Calculated properties

Formula & Symmetry & Functional & Remark & max. atomic spin moment m$_s$ [Bohr magnetons] \\
\hline
SnMnTl$_2$Te$_4$ & #121 & PBEsol & not the ground state & 4.260 \\